First-principles data

Crystal  Case  Theory  Remark  Correlation energy U including structural relaxation [eV]
N_O defect in melt-quenched amorphous InGaZnO<sub>4</sub> (quench rate: 270 K/ps)  at an O site originally bonded to Ga at 1.88 Å, In at 2.08 Å, Zn at 2.28 Å, In at 2.36 Å  HISS  a learned potential made the glass; not checked against measurements, and a related check on crystals missed; a single hole may be bound too weakly; one site in one model; includes a lasting rearrangement of the glass  0.44